Formula	Space group	Case	experimental value	Theory	Remark	Result
rhombohedral perovskite GaLaO3	-	point defect Pb_Ga, 1 in 8	-	DFT-LDA	-	total spin magnetic moment of the cell 0.925 μB; largest single-site spin moment (m_max) 0.230 μB
(100) B2La2N3Ni2Y surface	I4/mmm	5.5 Å film	-	vdW-DF2	-	E_vac − EF 3.4 eV
Au2ErIn	Fm-3m	-	a = 6.864 Å (Heusler type, 298 K, cubic cell doubled relative to CsCl cell)	DFT (PBEsol)	-	cell parameter a 6.887 Å
AsAu2Ba4P	P2/m	neutral point defect Cu_i, 32-atom cell	-	BEEF-vdW	doubtful	total spin magnetic moment of the cell 0.287 μB; largest single-site spin moment (m_max) 0.004 μB
AsBi2SbSc4	P2/m	point defect P_Bi (site 1 of 2), 1 in 8	-	r²SCAN+D3(BJ)-ATM	doubtful: it includes the strain energy of another functional's geometry	substitution energy -0.9 eV
S3Sc8Se2Te5	P1	-	-	MACE-MPA-0 (machine-learned potential)	-	volume per atom 24 Å3/atom
Ni7Zr2	C2/m	-	-	SOGGA	-	mean density of states in a window of roughly ±0.2 eV centred on EF 0.876 states/eV per atom
Hg4Zn3Te7	Cm	In substituting for Hg (site 4 of 4), 1 in 12	-	vdW-DF3-opt1	doubtful	substitution energy 0.0 eV
Hf3Zr3GaSb2	P-62m	(10-10) surface, 19.5 Å film	-	PET-OMAD-S (machine-learned potential)	-	specific surface energy 1.6 J m⁻²
(11-20) AuInSn2 surface	R3m	6.5 Å film	-	DFT-LDA	-	specific surface energy 0.6 J m⁻²
Pb4S2Sn3Te5	P1	point defect Li_Sn (next to 3 S and 3 Te), 1 in 6	-	HSE06 hybrid DFT	doubtful: it includes the strain energy of another functional's geometry	substitution energy -1.1 eV
(0001) Co4Rh surface	R-3m	10.1 Å film	-	DFT (PBEsol)	-	specific surface energy 2.4 J m⁻²
GaPtSr	P-6m2	neutral point defect V_Ga, 24-atom cell, from the pure elements	-	r2SCAN meta-GGA	doubtful	energy of formation 1.6 eV
(0001) Co2Fe2Ge surface	R-3m	4.1 Å film	-	DFT (PBEsol)	-	E_vac − EF 4.0 eV
(110) AlZn3Zr4 surface	P4/mmm	8.6 Å film	-	HSE06 hybrid DFT	-	E_vac − EF 3.9 eV
Pd5Sc4Y	P4/mmm	point defect Au_Pd (site 2 of 3), 1 in 20	-	MS-PBEl	-	mean density of states in a window of roughly ±0.4 eV centred on EF 0.598 states/eV per atom
MoTe2	P-6m2	sheet, 1 layer	-	DFT-LDA	-	hole effective mass mh* harmonically averaged over directions 0.658 m0
CFe2Si2Y2	C2/m	-	-	DFT (PBEsol)	-	θD^el 525.2 K
Pb3SSe3Sn	Pmm2	neutral point defect S_i, 32-atom cell, from the pure elements	-	optPBE-vdW	doubtful: it includes the strain energy of another functional's geometry	energy of formation 1.3 eV
Pb4SSe4Sn	I4/m	-	-	LAK	-	calculated E_gap 0.7 eV
InIr2Ti	I4/mmm	neutral point defect N_i, 32-atom cell	-	HSE06 hybrid DFT	-	mean density of states in a window of roughly ±0.4 eV centred on EF 0.264 states/eV per atom
(11-20) MgO6Ti3 surface	R-3	5.2 Å film	-	r²SCAN+rVV10	-	valence band maximum below the vacuum level 4.2 eV
(100) Na2O4PTl surface	I-42m	11.2 Å film	-	r2SCAN meta-GGA	-	CBM depth below vacuum 3.1 eV
CdCu2S3SeSi	Cm	-	-	DFT (PBEsol)	-	hole effective mass mh* harmonically averaged over directions 0.412 m0; G_VRH 29.36 GPa; VRH Young's modulus 78.62 GPa; isotropic Poisson ratio (VRH) 0.339; longitudinal wave velocity of the polycrystalline aggregate 5.043 km s⁻¹
Sr2Co3O5	Immm	-	-	rigid-ion Morse (force field)	-	volume per atom 13 Å3/atom
Ag8Ga	I4/mmm	(110) surface, 12.1 Å film	-	HSE06 hybrid DFT	-	E_vac − EF 4.0 eV
MoNb2Ti	Fm-3m	-	-	DFT (PBEsol)	-	volume per atom 16 Å3/atom
CuSbSn	F-43m	point defect Zn_Cu, 1 in 8	-	HSE06 hybrid DFT	doubtful: it includes the strain energy of another functional's geometry	substitution energy 0.3 eV
CoFe3Sn4	Im-3m	-	-	DFT (PBEsol)	not the ground state	volume per atom 15 Å3/atom
Cu2LiSSe3Ta	Cm	-	-	SevenNet-0 (machine-learned potential)	-	bulk modulus K 19 GPa
Ag2P4Sr3Zn2	P-3m1	point defect Se_P (4-fold site), 1 in 16	-	r2SCAN meta-GGA	-	mean density of states in a window of roughly ±0.4 eV centred on EF 0.120 states/eV per atom
GeSSc6Te4	C2/m	-	-	PET-OMat-S (machine-learned potential)	-	formation energy -1.2 eV/atom